Calculated properties

| Compound | Symmetry | System | Theory | Remark | Result |
|---|---|---|---|---|---|
| WMo3N4 (tungsten molybdenum nitride) | P6_3mc, #186 | +1% biaxial strain in the (0001) plane | PET-MAD-S 1.6 (machine-learned potential) | - | energy relative to the unstrained structure 2.704 meV per atom; average in-plane stress (tensile positive) 4.231 GPa |
| Li2CoRhO4 (lithium cobalt rhodium oxide) | C2/m, #12 | -1.5% biaxial strain in the (100) plane, other dimensions held | SCAN | doubtful: it includes the strain energy of another functional's geometry | energy relative to the unstrained structure -3.943 meV per atom |